Within r2SCAN, LiNaFr₂Se₂ [P4̄m2] (-3% strain applied along the [100] axis) is found to have a 50th-percentile optical transition energy of 5.985 eV, an elastic strain energy of 2.792 meV per atom and a uniaxial stress (+ tensile, − compressive) of -0.860 GPa.